Calculated properties

When Y2Si3O9 (P6_3/mcm) (cell parameters taken from La2Si3O9) is calculated with PBE, the mh* (harmonic average over directions) is 3.008 mₑ.
When ordered Ba0.5Sr0.5TiO3 (R3m) ((0001) in-plane biaxial strain of +1%) is calculated with PBE+U, the mh* (harmonic average over directions) is 1.242 mₑ.